Q: What does r2SCAN+rVV10 give for C₇H₆ClNO₂ (No. 2)?
A: The magnitude of e²qQ/h at the Cl site is 67.4 MHz and the frequency of the uppermost Cl NQR line is 33.9 MHz.

Q: What does r2SCAN+rVV10 give for Rb₂SnTe₅ (No. 140)?
A: The B_0 is 20 GPa.

Task: estimate the DFT-HSE06 result for C₅H₁₁F₃N₂ (No. 2).
Answer: calculated E_g^dir 5.89 eV and calculated E_g (with SOC) 5.89 eV

Q: What does r2SCAN shifted to the HSE06 gap give for NpOF (No. 59)?
A: The static refractive index n(0) is 2.05, the high-frequency dielectric constant is 4.20, the refractive index at 589 nm is 2.18, the long-wavelength birefringence is 0.101, the refractive-index anisotropy at 589 nm is 0.145 and the optical absorption edge at 1 μm⁻¹ (direct transitions only) is 2.82 eV.

Task: estimate the DFT-HSE06 result for Na₂LiZnBr₅ (No. 36).
Answer: calculated E_g^dir 4.58 eV, calculated E_g (with SOC) 4.46 eV and calculated direct gap E_g,dir with spin-orbit coupling included 4.46 eV

Q: What does DFT-r2SCAN give for zinc metavanadate (No. 2)?
A: The C24 is 3.1 GPa, the C25 is -0.9 GPa, the C26 is -20.5 GPa, the C34 is 3.1 GPa, the C35 is -13.1 GPa and the C36 is -26.8 GPa.

Task: estimate the r2SCAN+rVV10 result for PbGeTe2 (R-3m).
Answer: distance between the nearest germanium and tellurium atoms 3.01 Å and distance between the nearest lead and tellurium atoms 3.22 Å

Q: What does r2SCAN+U give for K4MgPu3O12 (Im-3m)?
A: The absolute local spin moment on Pu including SOC is 1.85 μ_B, the absolute local spin moment on O including SOC is 0.10 μ_B and the net μ_spin (SOC) is 5.67 μB per formula unit.